gallium zinc oxide (amorphous, 5 Ga per 1 Zn), O atom (bonded to 2 Ga and 1 Zn; 3.69 Å from the defect) at interstitial H (charge +1; as a hydroxyl; nearest metals Ga at 2.3 Å, Ga at 2.4 Å, Ga at 2.6 Å, Zn at 2.6 Å and Ga at 3.1 Å)
functional: r2SCAN
remark: such values missed their lab check; a learned potential made the glass
quadrupole coupling C_Q of ¹⁷O: 5.20 MHz
field-gradient asymmetry η: 0.13

indium zinc oxide (amorphous, 1 In per 5 Zn), O atom (bonded to 1 In and 3 Zn; 3.00 Å from the defect) at an O vacancy holding one H (charge -1; as H on metal; the missing O was bonded to 1 In and 3 Zn; nearest metals Zn at 1.9 Å, Zn at 2.0 Å, Zn at 2.1 Å, In at 2.6 Å and Zn at 3.1 Å)
functional: HSE06 on r²SCAN geometries
remark: such values missed their lab check; a learned potential made the glass; metals trap two of the electrons, and in HSE06 such forms are almost never as stable as charge +1
quadrupole coupling C_Q of ¹⁷O: 2.58 MHz

monoclinic hafnium oxide in P21/c, indium–copper defect pair (In_Hf–Cu_i), q = +2
functional: r2SCAN
remark: such values missed their lab check
initial-state O 1s binding-energy shift from the perfect crystal (one atom 3.1 Å from the defect's centre): 0.41 eV
initial-state O 1s binding-energy shift from the perfect crystal (one atom 3.3 Å from the defect's centre): 0.26 eV
initial-state O 1s binding-energy shift from the perfect crystal (one atom 3.6 Å from the defect's centre): 0.49 eV
initial-state O 1s binding-energy shift from the perfect crystal (one atom 4.1 Å from the defect's centre): 0.53 eV
initial-state O 1s binding-energy shift from the perfect crystal (one atom 5.4 Å from the defect's centre): 0.62 eV
initial-state O 1s binding-energy shift from the perfect crystal (one atom 5.7 Å from the defect's centre): 0.59 eV

magnesium oxide (MgO) in Fm-3m, boron–titanium defect pair (B_Mg–Ti_Mg), charge +1, spin 1, about C1 symmetry, nucleus: Ti with 6 O at 2.08 to 2.25 Å, part of the defect and with the most spin
functional: PBEsol on HSE06 geometries
net spin on the atom (in its Voronoi cell): 1.522 electrons